α-MoO3 (space group Pnma), interstitial P by HSE06 (remark: this charge state isn't settled) → shortest P–O bond length, q = -3 1.55 Å